Task: estimate the PBEsol on rescaled r2SCAN geometries result for a free-standing 1.06 nm diameter [100] nanowire of Al3 Os2 (I4/mmm) (20 atoms per unit cell, composition Al$_{12}$Os$_8$) (remark: functionals differ widely on its moments).
Answer: largest local magnetic moment on any atom 0.34 Bohr magnetons, minimum local magnetic moment (negative if antiparallel to the largest) 0.00 Bohr magnetons and summed site magnetic moments Σm_i per 20-atom cell 0.59 Bohr magnetons

Q: What does RPBE on rescaled r2SCAN geometries give for a free-standing 0.95 nm diameter [110] nanowire of Al2 Sc1 (Fd-3m) (21 atoms per unit cell, composition Al$_{14}$Sc$_7$)?
A: The largest local magnetic moment on any atom is 0.43 Bohr magnetons, the minimum local magnetic moment (negative if antiparallel to the largest) is 0.00 Bohr magnetons and the summed site magnetic moments Σm_i per 21-atom cell is 2.60 Bohr magnetons.